* hexagonal lanthanum sesquioxide (#164), interstitial Zn atom (Zn(i)): DFT-r2SCAN (remark: the spin is unsure; a lower state may be missing) number of unpaired spins in charge state +2 0.0, number of unpaired spins in charge state 0 0.0, number of unpaired spins in charge state -3 1, number of unpaired spins in charge state -4 0.0, μ_Zn in the PAW sphere at defect charge state q = -3 0.11 Bohr magnetons
* (0001) surface of rhenium carrying 3.8 F per nm² on the terrace, etch step *ReF2 + *F → ReF3(g) (the Re is an adatom, and takes F from the terrace), 1.05 nm² supercell: RPBE//r2SCAN+rVV10 (remark: not checked against measurements; a structure isn't fully relaxed; the open-shell product is less sure) reaction energy of the product desorption step 3.60 eV
* Ge(111), with one H on each top Ge atom, etch step (*Ge)3GeH + H2O(g) → (*Ge)3Ge(OH) + H2(g) (H2O replacing H), 1.25 nm² cell: r2SCAN+rVV10 change in outward dipole moment per cell from the initial surface to the transition state 0.01 e Å, Hirshfeld charge on the reacting Ge atom at the transition state 0.15 e, Hirshfeld charge on the reacting O atom at the transition state -0.23 e, change in outward dipole moment per cell after the reaction step and removal of any gaseous product, relative to the surface before the step -0.05 e Å
* (0001) face of ruthenium with 25% of its hcp hollows filled by oxygen in a 2×2 superstructure, surface Ru atom (bonded to 9 Ru, and to C of the adsorbate; 1.2 Å below the adsorbate-free surface's top heavy atom) beside intact adsorbed HCHO, surface coverage 0.99 nm⁻²: r2SCAN+rVV10 smallest bond length d(Ru–Ru) 2.58 Å, longest Ru–Ru bond length 2.71 Å, substrate–adsorbate bond distance d(Ru–C) 2.13 Å